DFT results

We ran GGA-PBEsol on Sr2AgSb (space group R-3m, rhombohedral) and found that its lowest Γ-point phonon frequency excluding acoustic modes (imaginary reported as negative) is 60.41 cm^-1.
When Pb5HgSe4Te2 (space group P-6m2, hexagonal) is calculated with SevenNet-0 (machine-learned potential) (remark: without LO-TO splitting), the ω_max(Γ) is 142 cm^-1.
When V2SnPtS8 (space group P3m1, trigonal) is calculated with rVV10, the net magnetic moment μ is 0.17 Bohr magnetons per atom.
When Ba2CaSb2 (space group P-3m1, trigonal) is calculated with PET-MAD-S 1.6 (machine-learned potential), the formation enthalpy is -1.20 eV per atom.